Calculated properties

Within transition-state theory on RPBE//r²SCAN+rVV10, the reaction O-AlMe(OiPr)* → O-AlHMe* + Me2C=O (β-hydride elimination; following O-H* + AlMe2(OiPr) → O-AlMe(OiPr)* + CH4; the grafted Al is bonded to one O and one OH of the surface) on α-cristobalite SiO2(101) with 4.9 single silanols per nm² (1.63 nm² cell) (remark: not checked against measurements; a higher saddle may lie on the way; the products lie above the transition state) is found to have a log10 k (k in s⁻¹) at 100 °C of -13.0, a log10 k (k in s⁻¹) at 200 °C of -7.4, a log10 k (k in s⁻¹) at 300 °C of -3.7 and a log10 k (k in s⁻¹) at 400 °C of -1.1.

The reaction SiCl4(g) + H* → SiCl3* + HCl(g) (exchange with a surface group; the two bonds swap partners) at a surface Si atom that is rebonded to a step on H-terminated Si(001)-(2×1) stepped surface whose SB step edges are rebonded (4.73 nm² cell) was studied in transition-state theory on ωB97M-V//r²SCAN+rVV10 (remark: not checked against measurements; a lower path may exist), where its log10 of the rate constant in s⁻¹ from the adsorbed state at 800 °C equals 3.1 and its log10 of the rate constant in s⁻¹ from the adsorbed state at 1000 °C equals 4.7.